Computed values

Task: estimate the PBEsol result for B4 MgSe.
Answer: polycrystalline shear modulus in the Voigt-Reuss-Hill approximation 14.45 GPa, Young's modulus E in the Hill approximation 39.39 GPa, elastic tensor component C11 69.15 GPa, elastic tensor component C12 41.16 GPa and elastic tensor component C13 35.81 GPa

Task: estimate the PBE result for AlGaN2 (P4/mmm).
Answer: calculated smallest direct gap 2.283 eV

Task: estimate the PBE result for Y3Sc2AlN6 (P3m1) (-2.4% uniaxial strain along [11-20]).
Answer: calculated energy gap 0.20 eV

Task: estimate the PBEsol result for MoNiSi4Ti2 (Pm) (+6.75% shear strain between [010] and [001]).
Answer: D(E) averaged from about 0.2 eV below to about 0.2 eV above EF 0.381 states/eV per atom, elastic strain energy 30.04 meV atom⁻¹ and stress in shear 10.19 GPa